compound, symmetry, case, theory, remark, result
tetragonal Nb4N3, I4/mmm, Ir(i) defect, DFT-r2SCAN, -, Bader charge of Ir -1.41 e; magnetic moment of Ir 0 μB; relaxation volume 17.5 Å³; shortest Ir-Nb distance 2.34 Å
tetragonal Ti2CN, I41/amd, "iridium diffusing by the vacancy mechanism, ordered compound, not a random alloy, X_Ti–V_Ti pair (X = migrating atom)", DFT-r2SCAN, -, Bader charge of Ir (at the transition state) 0.44 e; magnetic moment of Ir (at the transition state) 0 μB; relaxation volume (at the transition state) 7.1 Å³; shortest Ir-C distance (at the transition state) 1.98 Å; shortest Ir-N distance (at the transition state) 2.11 Å; shortest Ir-Ti distance (at the transition state) 2.53 Å
one Ir interstitial in organosilicate glass (SiCOH) with one CH3 per Si, -, "charge state -1, averaged over the lowest-energy site in each cell", DFT-r2SCAN, the glass is a bond-switching model, Bader charge of Ir -0.49 e; net spin moment 0.0 μB
excess Ir atom in non-crystalline MgAl2O4, -, "charge state 0, averaged over cells", DFT-r2SCAN, a learned potential made the glass, Bader charge of Ir (at the start of migration) -0.36 e; net spin moment (at the start of migration) 1 μB; distance from Ir to its nearest atom (at the start of migration) 2.03 Å; strain energy of the glass (at the start of migration) 1.67 eV
hexagonal VN, P-6m2, interstitial iridium (Ir(i)) diffusion, DFT-r2SCAN, -, Bader charge of Ir (at the transition state) -0.05 e; magnetic moment of Ir (at the transition state) 0 μB; relaxation volume (at the transition state) 25.1 Å³; shortest Ir-N distance (at the transition state) 1.81 Å; shortest Ir-V distance (at the transition state) 2.12 Å
cubic Ni3Si, Pm-3m, interstitial iridium (Ir(i)) diffusion, DFT-r2SCAN, -, Bader charge of Ir (at the transition state) -1.42 e; magnetic moment of Ir (at the transition state) 0 μB; relaxation volume (at the transition state) 28.0 Å³; shortest Ir-Ni distance (at the transition state) 2.21 Å; shortest Ir-Si distance (at the transition state) 2.24 Å
cubic Ta, Im-3m, Ir(Ta) defect, DFT-r2SCAN, -, Bader charge of Ir -1.98 e; magnetic moment of Ir 0 μB; relaxation volume -5.8 Å³; shortest Ir-Ta distance 2.82 Å
excess Ir atom in non-crystalline In2O3, -, "charge state -1, averaged over cells", DFT-r2SCAN, a learned potential made the glass; charge or spin leaves the guest in some cells; an electronic state is unsure, Bader charge of Ir (at the transition state of migration) 0.34 e; net spin moment (at the transition state of migration) 0.0 μB; distance from Ir to its nearest atom (at the transition state of migration) 1.96 Å; strain energy of the glass (at the transition state of migration) 3.29 eV